crystal  case  method  remark  result
Ru(0001)-supported Rh2 cluster  lowest-energy geometry found, no chemical reaction with the support  RPBE  the same calculation in r2SCAN+rVV10 missed its lab check  binding energy per atom relative to isolated adatoms (positive = bound) 0.11 eV; reaction energy for cluster(N) → cluster(N−1) + isolated adatom, all adsorbed 0.23 eV; E/atom above the bulk metal 0.50 eV; average energy per atom needed to remove all atoms of the cluster from the surface to vacuum as free atoms 4.49 eV
Co_4 adsorbed on F-for-N substituted TiN(111) (the next N layer fully replaced by F)  lowest-energy geometry found, no chemical reaction with the support  RPBE  the same calculation in r2SCAN+rVV10 missed its lab check; rests on an intact structure that is metastable against reacting with the surface; an idealized termination  binding energy per atom relative to isolated adatoms (positive = bound) 1.09 eV; reaction energy for cluster(N) → cluster(N−1) + isolated adatom, all adsorbed 1.91 eV; E/atom above the bulk metal 2.51 eV; average energy per atom needed to remove all atoms of the cluster from the surface to vacuum as free atoms 1.84 eV; ΔE of fission into supported clusters of size 2 and 2 2.30 eV
5-atom Cu cluster on the clean buckled-dimer Si(100)-p(2×2) surface  lowest-energy geometry found, no chemical reaction with the support  DFT (PBEsol)  the same calculation in r2SCAN+rVV10 missed its lab check; rests on an intact structure that is metastable against reacting with the surface  binding energy per atom relative to isolated adatoms (positive = bound) 0.27 eV; E/atom above the bulk metal 0.49 eV; average energy per atom needed to remove all atoms of the cluster from the surface to vacuum as free atoms 3.58 eV; ΔE of fission into supported clusters of size 3 and 2 0.54 eV
2-atom Ag cluster on the clean buckled-dimer Ge(100)-p(2×2) surface  lowest-energy geometry found, no chemical reaction with the support  HSE06+D3(BJ)//r2SCAN+rVV10  the same calculation in r2SCAN+rVV10 missed its lab check; may include a change of the surface itself  binding energy per atom relative to isolated adatoms (positive = bound) 0.29 eV; reaction energy for cluster(N) → cluster(N−1) + isolated adatom, all adsorbed 0.57 eV
Pd2 cluster adsorbed on the bare WC(0001) surface with W termination  lowest-energy geometry found, no chemical reaction with the support  RPBE  the same calculation in r2SCAN+rVV10 missed its lab check  binding energy per atom relative to isolated adatoms (positive = bound) 0.00 eV; reaction energy for cluster(N) → cluster(N−1) + isolated adatom, all adsorbed 0.00 eV; average energy per atom needed to remove all atoms of the cluster from the surface to vacuum as free atoms 3.79 eV
2-atom Ir nanocluster on the (101) face of α-cristobalite SiO2 carrying 2.4 Me3SiO groups/nm² and 2.4 OH groups/nm²  lowest-energy geometry found, no chemical reaction with the support  rev-vdW-DF2  the same calculation in r2SCAN+rVV10 missed its lab check; may include a change of the surface itself; an atom lies within the surface; rests on an intact structure that is metastable against reacting with the surface  binding energy per atom relative to isolated adatoms (positive = bound) 1.07 eV; reaction energy for cluster(N) → cluster(N−1) + isolated adatom, all adsorbed 2.14 eV; E/atom above the bulk metal 4.68 eV; average energy per atom needed to remove all atoms of the cluster from the surface to vacuum as free atoms 3.03 eV
Ta_5 supported on hydroxylated α-Al2O3 (0001) with 15.3 bridging OH/nm²  lowest-energy geometry found, no chemical reaction with the support  DFT (PBEsol)  the same calculation in r2SCAN+rVV10 missed its lab check; rests on an intact structure that is metastable against reacting with the surface  binding energy per atom relative to isolated adatoms (positive = bound) 4.08 eV; reaction energy for cluster(N) → cluster(N−1) + isolated adatom, all adsorbed 5.45 eV; E/atom above the bulk metal 3.22 eV; average energy per atom needed to remove all atoms of the cluster from the surface to vacuum as free atoms 5.71 eV; ΔE of fission into supported clusters of size 3 and 2 7.03 eV
a 6-atom Ta cluster on Cu(100)  lowest form found, unreacted with the surface  r2SCAN+rVV10  this method missed its lab check; a larger cell may hold a lower, longer shape; rests on an intact structure that is metastable against reacting with the surface  binding energy per atom relative to isolated adatoms (positive = bound) 1.97 eV; reaction energy for cluster(N) → cluster(N−1) + isolated adatom, all adsorbed 2.36 eV; E/atom above the bulk metal 1.74 eV; average energy per atom needed to remove all atoms of the cluster from the surface to vacuum as free atoms 6.57 eV; ΔE of fission into supported clusters of size 4 and 2 2.30 eV; ΔE of fission into supported clusters of size 3 and 3 2.62 eV